Simulation summary

| formula | space group | functional | reflectance (450 nm) [%] | reflectance (550 nm) [%] | reflectance (633 nm) [%] | reflectance (650 nm) [%] |
|---|---|---|---|---|---|---|
| YbFe<sub>4</sub>Al<sub>8</sub> | I4/mmm | DFT (r2SCAN) | 47 | 47 | 49 | 49 |
| IrZn<sub>4</sub> | C2/c | DFT (r2SCAN) | 48 | 52 | 53 | 54 |
| Pt5InTe | P4/mmm | DFT (r2SCAN) | 55 | 67 | 66 | 66 |
| La<sub>3</sub>Sb | Pm-3m | r2SCAN+rVV10 | 39 | 63 | 69 | 68 |
| Sc<sub>6</sub>PtAs<sub>2</sub>S<sub>3</sub> | C2/m | DFT (r2SCAN) | 32 | 32 | 32 | 33 |
| BaRhBiSb | P4/nmm | r2SCAN+rVV10 | 41 | 42 | 57 | 59 |
| Y2RhPd3Ga4 | P-4m2 | DFT (r2SCAN) | 51 | 54 | 65 | 66 |
| Sr<sub>2</sub>Au<sub>3</sub>Ga | Fmmm | DFT (r2SCAN) | 56 | 55 | 56 | 56 |
| HfZrTiAg | P4mm | DFT (r2SCAN) | 57 | 64 | 67 | 67 |
| SrPt<sub>2</sub>AlSn | P4/nmm | DFT (r2SCAN) | 45 | 55 | 65 | 67 |
| Sc2ZrPd4Si4 | Immm | DFT (r2SCAN) | 46 | 48 | 50 | 50 |
| MgRh<sub>4</sub>ZnAl<sub>2</sub> | P4/mmm | DFT (r2SCAN) | 52 | 50 | 52 | 53 |
| Ag<sub>2</sub>Au<sub>9</sub>Sn | P4/mmm | DFT (r2SCAN) | 54 | 65 | 75 | 77 |
| Fe<sub>2</sub>PtAl | F-43m | DFT (r2SCAN) | 47 | 52 | 60 | 60 |
| RhPd2Zn5 | I4/mmm | DFT (r2SCAN) | 40 | 57 | 63 | 64 |
| antiperovskite Ti<sub>3</sub>TlC | - | DFT (r2SCAN) | 62 | 51 | 48 | 47 |
| LaRuZn<sub>2</sub> | P2<sub>1</sub>/m | DFT (r2SCAN) | 50 | 53 | 55 | 55 |
| SrPt<sub>4</sub>Sn<sub>12</sub> | Im-3 | DFT (r2SCAN) | 59 | 57 | 48 | 49 |
| La<sub>6</sub>P<sub>2</sub>Te<sub>3</sub>S | C2/m | r2SCAN+rVV10 | 24 | 22 | 13 | 12 |
| Rh<sub>5</sub>Si<sub>3</sub> | Pbam | DFT (r2SCAN) | 52 | 57 | 57 | 56 |
| Ag3F | P21/m | DFT (r2SCAN) | 27 | 57 | 64 | 65 |
| ZrCoNi<sub>4</sub> | F-43m | DFT (r2SCAN) | 51 | 59 | 67 | 68 |
| La2Pd4AlSn | P-3m1 | DFT (r2SCAN) | 37 | 34 | 45 | 49 |
| W3Al | Cmcm | DFT (r2SCAN) | 53 | 54 | 57 | 57 |
| Pt2RhIn | I4/mmm | DFT (r2SCAN) | 61 | 59 | 59 | 59 |
| SrRu2Sn3 | Cmcm | DFT (r2SCAN) | 41 | 40 | 45 | 46 |
| La<sub>2</sub>SnAs<sub>4</sub> | P-4m2 | r2SCAN+rVV10 | 42 | 38 | 41 | 45 |
| Ta4NbB6 | Cmmm | DFT (r2SCAN) | 47 | 52 | 56 | 57 |
| NbV<sub>4</sub>Fe<sub>5</sub> | P4/mmm | DFT (r2SCAN) | 52 | 48 | 52 | 53 |
| CaNi4In2 | I4/mcm | DFT (r2SCAN) | 43 | 52 | 53 | 54 |
| Hf<sub>2</sub>V<sub>3</sub>Ni | R-3m | DFT (r2SCAN) | 51 | 62 | 65 | 65 |
| NdRuSi | P4/nmm | DFT (r2SCAN) | 47 | 48 | 40 | 40 |